Simulation summary

[PBEsol] GeLu2O7Sn (Imma): median energy of the optical transitions = 8.851 eV, energy of mixing from Lu2Sn2O7 and Lu2Ge2O7 in the Fd-3m structure = 4.692 meV/atom, hole mass (harmonic mean over directions) = 1.830 m_e
[r²SCAN] BrCl5Cs2Ni (I4mm): median energy of the optical transitions = 3.842 eV
[HSEsol] BaSr3Ge2As4 (P21): median energy of the optical transitions = 3.664 eV
[MGGAC] LiRhSe2 (lithium rhodium selenide) (P-3m1): median energy of the optical transitions = 3.064 eV
[HSE06] AlBNa2S4 (C2): median energy of the optical transitions = 7.684 eV
[PBEsol] Cu2SiSeTe2 (Cmc21): median energy of the optical transitions = 2.684 eV
[BEEF-vdW] Mg2GaAl3O8 (R3m): median energy of the optical transitions = 12.08 eV
[TASK] Ba3S5Si (P-43m): median energy of the optical transitions = 8.225 eV
[SCAN+rVV10] F3InO3Tl2W (R3): median energy of the optical transitions = 6.312 eV
[r²SCAN] beta-magnesium molybdate, Zn-for-Mg substitution (ZnMg) (site 2 of 2), on 1 of 4 sublattice sites: median energy of the optical transitions = 7.665 eV
[HSE06] O8Si2TiZr (I-4m2): median energy of the optical transitions = 10.15 eV
[PBEsol] wurtz-stannite CdGeLi2O4: median energy of the optical transitions = 8.802 eV
[HSE06] K3Na3Cd3SnPb2S12 (C2): median energy of the optical transitions = 6.497 eV
[MS2] CdKNaS4Sn (C2): median energy of the optical transitions = 6.257 eV
[r²SCAN] GeHfO8Ti2 (Cmmm): median energy of the optical transitions = 7.012 eV
[LAK] cubic pyrochlore scandium pyrogermanate: median energy of the optical transitions = 9.053 eV
[r²SCAN] sodium thioarsenate (Na3AsS4) (Pmn21): median energy of the optical transitions = 6.951 eV
[HSE06] Cu4Hf2SSe5 (Pm): median energy of the optical transitions = 4.593 eV
[PBEsol0] LiCu3TiTe4 (lithium copper titanium telluride) (P-43m): median energy of the optical transitions = 5.621 eV
[HSEsol] BaSnS3 (barium tin sulfide) (Pnma): median energy of the optical transitions = 6.109 eV
[HSE06] In5Sb2PS3 (Pmm2): median energy of the optical transitions = 4.829 eV, energy of mixing from In5Sb3S3 and In5P3S3 in the Pmm2 structure = 16.02 meV/atom
[rSCAN] C3Ca3Te (P-6m2): median energy of the optical transitions = 5.075 eV
[r²SCAN] InGaO3 (indium gallium oxide) (P61): median energy of the optical transitions = 9.078 eV
[PBEsol] Al6N5P (R3): median energy of the optical transitions = 6.906 eV